Calculated properties

compound & space group & system & functional & remark & result \\
\hline
Ta14NbSn & Cmmm & (001)-oriented surface & DFT (r2SCAN) & - & surface formation energy 2.17 J/m^2 \\
Nb2AuC & R-3m & - & DFT (r2SCAN) & - & cell volume per atom 15.0 Å3/atom \\
2H-WS2 & P63/mmc & - & vdW-DF3-opt2 & - & sliding energy barrier 2.97 meV Å⁻² \\
1T-ZrTe2 & P-3m1 & - & r2SCAN+D4 & - & cell volume per atom 31.5 Å3/atom \\
Hf4Tl2C3 & R-3m & NM calculation & DFT (r2SCAN) & - & heat of formation -0.77 eV per atom \\
Ni6Zn2Ga3Al & P3m1 & - & DFT (r2SCAN) & - & mass density 8.45 g/cm^3; decomposition energy (negative if stable) 12 meV per atom; cohesive energy per atom 3.97 eV per atom; total DOS at the Fermi energy 0.47 per eV per atom \\
NbNi2Cu & I4/mmm & - & DFT (r2SCAN) & - & compression modulus 212 GPa \\
YbCoSi & Pnma & - & DFT (r2SCAN) & - & mass density 8.91 g/cm^3; decomposition energy (negative if stable) 59 meV per atom; cohesive energy per atom 4.34 eV per atom; total DOS at the Fermi energy 1.31 per eV per atom \\
TiBeSi & Pnma & (100) surface & DFT (r2SCAN) & - & WF 3.98 eV \\
NaHfAu2 & P4/nmm & - & DFT (r2SCAN) & - & compression modulus 31 GPa \\
Sr4YO4N & I4/m & - & DFT (r2SCAN) & - & mass density 5.15 g/cm^3; decomposition energy (negative if stable) 77 meV per atom; cohesive energy per atom 5.44 eV per atom \\
Ti3Ta18Nb3Hg5Cd & Cmm2 & - & DFT (r2SCAN) & - & shear modulus 43 GPa; elastic modulus 117 GPa \\
Mg3Nb6O11 & P-3m1 & - & r2SCAN+rVV10 & - & calculated VBM–CBM gap 0.48 eV \\
Cu3Ir3S8 & R-3m & (0001)-oriented surface & DFT (r2SCAN) & on (0001), nearest to Cu and S & r2SCAN H2O* dissociation barrier 1.09 eV; ΔE‡_diss from H2O(g) (r²SCAN) 0.35 eV; r2SCAN dissociative adsorption energy of H2O (adjacent fragments) 0.32 eV; r²SCAN transition state energy for dissociative chemisorption of H2O 0.35 eV \\
CsHf8GaSi5Te2 & Amm2 & - & r2SCAN+rVV10 & - & average surface energy of the equilibrium crystal shape 0.51 J/m^2; relative area of the most exposed facet family in the Wulff construction 74 %; flatness of the minimum-surface-energy crystal shape 5.91; elongation of the equilibrium morphology 1.02; Wulff shape sphericity Ψ 0.57; formation energy of a 5 nm nanoparticle -0.685 eV per atom \\
BaBiInS4 & Pnma & - & hybrid DFT (HSE06) & - & calculated E_g^dir 2.46 eV; calculated fundamental gap including spin–orbit effects 1.80 eV \\
BaSm2WON4 & I4/mcm & - & DFT (r2SCAN) & 4f moments left out & net magnetic moment μ 0.00 μB/atom \\
Ti7Ta5Pd16 & Pmmm & - & DFT (r2SCAN) & - & cell volume per atom 15.7 Å3/atom \\
Nd4TeSe5 & I-4 & - & DFT (r2SCAN) & - & heat of formation -2.11 eV per atom \\
Ta2SbSe2 & P21/m & - & r2SCAN+D3 & - & shear modulus 57 GPa; elastic modulus 140 GPa \\
Pr8BiV4O20(AsO4)3 & I-42m & - & hybrid DFT (HSE06) & 4f levels left out & calculated fundamental gap including spin–orbit effects 3.77 eV \\
NiPt2P6 & Pnnm & - & DFT (r2SCAN) & - & net magnetic moment μ 0.00 μB/atom \\
hexagonal GaTe & - & - & r2SCAN+rVV10 & - & ΔE for the lowest-energy site swap of two unlike atoms 3.11 eV \\
In4S3 & Pnnm & - & DFT (r2SCAN) & - & compression modulus 30 GPa \\